According to r2SCAN+rVV10, the reaction Cu(dmae)* → Cu vacancy + Cu(dmae)(g) (dmae = 2-dimethylaminoethoxide) at a top Cu atom (originally bonded to 3 Cl) on (110) CuCl (1.60 nm² cell) (remark: not checked against measurements; the whole slab distorted, so it may not be the real surface) has a desorption energy (E_des) of the etch product of 3.61 eV.

According to ωB97M-V//r2SCAN+rVV10, the reaction Hf(OiPr)2* + 2 F* → Hf vacancy + HfF2(OiPr)2(g) at a top Hf atom (originally bonded to 6 F) on (100) HfF4 (1.52 nm² cell) (remark: not checked against measurements; a state may be metastable) has a desorption energy (E_des) of the etch product of 4.50 eV.

According to ωB97M-V//r2SCAN+rVV10, the reaction Sn(CH3COO)2* + 2 F* → Sn vacancy + SnF2(CH3COO)2(g) at a top Sn atom (originally bonded to 6 F) on SnF4(001) (1.65 nm² cell) (remark: not checked against measurements) has a desorption energy (E_des) of the etch product of 3.88 eV.

At the r2SCAN+rVV10 level, the reaction Al(C2H5)3* → Al vacancy + Al(C2H5)3(g) at a top Al atom (originally bonded to 6 F) on six-coordinate site of α-AlF3(01-12) (1.92 nm² cell) (remark: not checked against measurements; a state may be metastable) shows a desorption energy (E_des) of the etch product of 3.00 eV.

At the HSE06-D3(BJ)//r2SCAN+rVV10 level, the reaction Ni(DME)* + 2 Cl* → NiCl2(DME)(g) (DME = 1,2-dimethoxyethane) at the added Ni atom (originally bonded to 4 Cl) on NiCl2(10-14) with one added NiCl2 unit (1.44 nm² cell) (remark: not checked against measurements) shows a desorption energy (E_des) of the etch product of 1.72 eV.

At the ωB97M-V//r2SCAN+rVV10 level, the reaction Ga(CH3CN)* + 3 F* → Ga vacancy + GaF3(CH3CN)(g) at a top Ga atom (originally bonded to 5 F) on GaF3(01-12) at its fivefold site (2.01 nm² cell) (remark: not checked against measurements) shows a desorption energy (E_des) of the etch product of 5.18 eV.

According to HSE06-D3(BJ)//r2SCAN+rVV10, the reaction Hf(PMe3)* + 4 F* → Hf vacancy + HfF4(PMe3)(g) at a top Hf atom (originally bonded to 6 F; already out on the surface, 6.3 Å from its lattice site) on fluorinated (-111) surface of monoclinic HfO2 with 18.3 F atoms per nm² (in a rebuilt form of the surface, 1.31 nm² cell) (remark: not checked against measurements; a state may be metastable; the surface has many rebuilt forms, and lower ones may exist; the surface is metastable, as it has a lower form) has a desorption energy (E_des) of the etch product of 3.26 eV.

According to rev-vdW-DF2//r2SCAN+rVV10, the reaction La(tfac)3* → La vacancy + La(tfac)3(g) (tfac = trifluoroacetylacetonate) at a top La atom (originally bonded to 9 F) on (0001) LaF3 (1.33 nm² cell) (remark: not checked against measurements; a state may be metastable) has a desorption energy (E_des) of the etch product of 3.98 eV.

According to ωB97M-V//r2SCAN+rVV10, the reaction AlCl3(CO)* + 3 H* (on O) → Al vacancy holding 3 H + AlCl3(CO)(g) at a top Al atom (originally bonded to 3 O) on bare amorphous Al2O3 (1.11 nm² cell) (remark: not checked against measurements; a state may be metastable; one patch of a glass that a learned potential made) has a desorption energy (E_des) of the etch product of 2.97 eV.

At the ωB97M-V//r2SCAN+rVV10 level, the reaction Sc(SCH3)* + 2 F* → Sc vacancy + ScF2(SCH3)(g) at a top Sc atom (originally bonded to 5 F) on ScF3(100) at its fivefold site (1.62 nm² cell) (remark: not checked against measurements; includes a rearrangement of the surface; the vacancy's form may be peculiar to r2SCAN+rVV10) shows a desorption energy (E_des) of the etch product of 5.87 eV.

At the ωB97M-V//r2SCAN+rVV10 level, the reaction Sc(OCH3)3* + 3 H* (on O) → Sc vacancy holding 3 H + Sc(OCH3)3(g) at a top Sc atom (originally bonded to 5 O) on bare bixbyite Sc2O3(111) (1.67 nm² cell) (remark: not checked against measurements) shows a desorption energy (E_des) of the etch product of 6.30 eV.

According to r2SCAN+rVV10, the reaction Sr(HCOO)* + F* → Sr vacancy + SrF(HCOO)(g) at a top Sr atom (originally bonded to 7 F) on SrF2(111) (1.29 nm² cell) (remark: not checked against measurements) has a desorption energy (E_des) of the etch product of 6.19 eV.

According to RPBE//r2SCAN+rVV10, the reaction Hf(NMe2)4* → Hf vacancy + Hf(NMe2)4(g) at a top Hf atom (originally bonded to 6 F) on amorphous HfF4 (1.39 nm² cell) (remark: not checked against measurements; a state may be metastable; one site of one small amorphous model) has a desorption energy (E_des) of the etch product of 0.06 eV.

According to RPBE//r2SCAN+rVV10, the reaction Zr(hfac)3* + F* → Zr vacancy + ZrF(hfac)3(g) at a top Zr atom (originally bonded to 6 F) on a-ZrF4 (1.39 nm² cell) (remark: not checked against measurements; a state may be metastable; crowded by its periodic images; one site of one small amorphous model) has a desorption energy (E_des) of the etch product of -2.71 eV.

According to RPBE//r2SCAN+rVV10, the reaction YCl3(THF)2* + 3 H* (on O) → Y vacancy holding 3 H + YCl3(THF)2(g) at a top Y atom (originally bonded to 5 O) on pristine bixbyite Y2O3(111) surface (1.94 nm² cell) (remark: not checked against measurements; a state may be metastable) has a desorption energy (E_des) of the etch product of 2.60 eV.

According to r2SCAN+rVV10, the reaction TiH* + 3 F* → Ti vacancy + TiHF3(g) at a top Ti atom (originally bonded to 4 O and 2 F) on fluorinated anatase TiO2 (101) slab with 10.3 F atoms per square nanometre (1.16 nm² cell) (remark: not checked against measurements; a state may be metastable) has a desorption energy (E_des) of the etch product of 3.74 eV.